DFT results

| Formula | Space group | System | Functional | Remark | Workfunction [eV] |
|---|---|---|---|---|---|
| tetragonal Bi1 Mg8 (100) surface | #139 | 9.7 Å thick film | HSEsol+SOC | - | 3.6 |
| orthorhombic Bi1 Hf1 Zr1 (010) surface | #62 | 7.8 Å thick film | HISS+SOC | - | 3.6 |
| monoclinic Al1 Au6 Pd2 (110) surface | #12 | 5.8 Å thick film | hybrid DFT (HSE06) | doubtful | 4.7 |
| FePt4Pd4 | I4/mmm | (100) surface, 8.2 Å film | hybrid DFT (HSE06) | - | 4.8 |
| rhombohedral Au2 Ba1 Sn1 (112̄0) surface | #166 | 11.9 Å thick film | hybrid DFT (HSE06) | - | 3.8 |
| Ta5W3 | P4/mmm | (110) surface, 9.1 Å film | optB88-vdW | - | 4.4 |
| MgZr2Sn | I4/mmm | (100) surface, 8.6 Å film | WC | - | 3.4 |
| BaSr8Ca4 | - | (100) film, about 7 Å thick (on the ordered crystal's own axes), with Eu for the outermost Ca | EV93 | - | 2.3 |
| Ba3As | R-3m | (11-20) surface, 4.6 Å film | MS-PBEl | - | 2.0 |
| C1 Ta1 Ti1 Zn1 | - | slab model of the (112̄0) surface, thickness ≈ 9 Å, indices referred to the ordered cell, Hf substituted for the outermost Ti | BLYP | - | 3.0 |
| orthorhombic Sn2 Y1 Zn2 (001) surface | #63 | 4.3 Å thick film | optPBE-vdW | - | 4.4 |
| hexagonal Ba2 Cu6 P3 (101̄0) surface | #189 | 13.3 Å thick film | DFT (PBEsol) | - | 2.6 |
| In1 Ru1 Sc1 | - | slab model of the (101̄0) surface, thickness ≈ 11 Å, indices referred to the ordered cell, Ge substituted for the outermost In | DFT (r2SCAN) | - | 4.2 |
| Mo2 Ta2 W3 | - | slab model of the (101̄1) surface, ≈11-Å-thick layer, indices in the ordered crystal's lattice basis | DFT (r2SCAN) | - | 3.9 |
| tetragonal In1 Pt2 Y2 (100) surface | #127 | 3.8 Å thick film | hybrid DFT (HSE06) | - | 2.8 |
| rhombohedral Co2 Fe3 Ni2 (112̄0) surface | #160 | 4.9 Å thick film | DFT (PBEsol) | - | 4.4 |
| Ba2SrZn | - | (110) film, about 8 Å thick, with Rb for the outermost Ba | DFT (r2SCAN) | - | 2.1 |
| rhombohedral F6 Ir1 K1 (112̄0) surface | #166 | 15.2 Å thick film | DFT (PBEsol) | - | 7.0 |
| monoclinic Mo3 Nb1 S4 Se4 | #8 | nanosheet, 2-layer | r2SCAN+D3(BJ) | - | 5.8 |
| hexagonal Ag5 Au1 (101̄0) surface | #189 | 4.3 Å thick film | hybrid DFT (HSE06) | doubtful | 4.4 |
| orthorhombic Mo4 Nb1 W1 (010) surface | #35 | 4.5 Å thick film | DFT (PBEsol) | - | 4.6 |
| tetragonal Co1 Cu1 Pt1 (110) surface | #107 | 11.3 Å thick film | N12 | - | 4.7 |
| Cs2Ni3Te4 | Fmmm | (110) surface, 11.4 Å film | TM | - | 3.1 |
| orthorhombic Fe5 Hf6 Ni1 (001) surface | #71 | 19.8 Å thick film | DFT (r2SCAN) | - | 4.3 |